Simulation summary

Crystal & Space group & System & Theory & Remark & Result \\
\hline
MgKSb & P4/nmm & -4.5% biaxial strain in the (001) plane & DFT-LDA & without LO-TO splitting & top zone-centre optical mode 292 cm^-1 \\
LaTiAl2O6 & P-3m1 & - & r²SCAN & - & average DOS within approximately ±0.2 eV of the Fermi level 0.351 states/eV per atom; degree of spin polarisation around E_F 100 %; largest atomic spin magnetic moment 0.936 μ_B \\
Mg2HgIn2Bi & Pm & - & MACE-MPA-0 (machine-learned potential) & - & Hill shear modulus 5.67 GPa; Young's modulus (Voigt–Reuss–Hill average) 16.12 GPa; Poisson's ratio (Voigt–Reuss–Hill average) 0.422; v_L (polycrystal) 2.380 km s⁻¹; isotropic aggregate V_S 0.875 km s⁻¹; Θ_D (elastic) 100.2 K \\
TiSiO4 & I-4 & on the lattice of GeSiO4 & DFT-LDA & - & calculated minimum direct band gap 4.494 eV \\
GaAl5N6 & P31m & - & PET-MAD-S 1.6 (machine-learned potential) & - & min. optical phonon freq. at Γ (imag. as negative) 211.7 cm^-1 \\
Ti2Ag & I4/mmm & +3% uniaxial strain along [110] & DFT-LDA & - & atomic volume 16.1 Å³/atom \\
TiNb5N6 & Cmmm & - & SevenNet-0 (machine-learned potential) & - & atomic volume 11.0 Å³/atom \\
GaAlAs2 & P3m1 & - & GGA-PBEsol & - & calculated bandgap energy 0.80 eV \\
GaB2As3 & P3m1 & - & HSE & - & calculated minimum direct band gap 0.527 eV \\
Y2OSe2 & Pnma & - & revPBE & - & average electron effective mass 0.43 m_e \\
CaMgS2 & P4/mmm & - & DFT-LDA & doubtful: it includes the strain energy of another functional's geometry & ΔE relative to the R-3m configuration 42.16 meV/atom \\
TiHfSi2O8 & Immm & - & r²SCAN & - & average electron effective mass 0.90 m_e \\
AuAg2PdIn & R3m & - & r²SCAN & - & E_form -0.09 eV/atom \\
Pb2Cs2Cl5Br & Cmmm & +4.5% shear strain between [010] and [100] & PW91 & - & calculated bandgap energy 1.88 eV \\
Ti2MnCdO6 & R3 & +1.5% biaxial strain in the (0001) plane, other dimensions held & GGA-PBE & - & nearest-neighbor distance averaged over all atoms 1.958 Å; minimum first-shell distance around Mn 2.129 Å; maximum first-shell Mn–neighbour separation r_max 2.328 Å \\
Ga6P3As2Sb & Cm & +2% biaxial strain in the (010) plane & GGA-PBEsol & - & atomic volume 22.9 Å³/atom \\
AlAuCu2 & F-43m & on the lattice of Cu2AuSn & GGA-PBE & - & calculated bandgap energy 0.00 eV \\
AuNi2Sb & Fm-3m & - & MACE-MPA-0 (machine-learned potential) & - & min. optical phonon freq. at Γ (imag. as negative) 103.7 cm^-1 \\
MoSSe & - & ultrathin sheet, +2% biaxial strain in its plane & GGA-PBE & - & nearest-neighbor distance averaged over all atoms 2.473 Å; vertical distance between the top and bottom atoms 3.189 Å; minimum first-shell distance around S 2.436 Å; maximum first-shell S–neighbour separation r_max 2.436 Å \\
ordered Ga0.6Al0.4As & R3m & - & GGA-PBE & - & atomic volume 23.6 Å³/atom \\
ordered Ge0.5Sn0.5O2 & P2_1/c & - & MACE-MPA-0 (machine-learned potential) & - & atomic volume 11.1 Å³/atom \\
ordered Si0.5Ge0.5 & P-6m2 & -1% uniaxial strain along [11-20] & PET-OMat-S (machine-learned potential) & - & atomic volume 21.8 Å³/atom \\
CrI2 & P2_1 & +3% biaxial strain in the (010) plane & SCAN & doubtful & average electron effective mass 1.36 m_e \\
V3In3As8 & Pm & - & GGA-PBE & - & average distance from the As site to its first coordination shell 2.487 Å \\